At the r2SCAN meta-GGA level, LaPt₅Sn₂ in Immm, No. 71 shows a field gradient Vzz (La) of 11.3 ×10²¹ V/m², a field gradient's asymmetry (La) of 0.48, a quadrupole coupling size (La) of 56.5 MHz, a highest NQR line (La) of 11.8 MHz, a field gradient Vzz (Sn) of 15.8 ×10²¹ V/m² and a field gradient's asymmetry (Sn) of 0.06.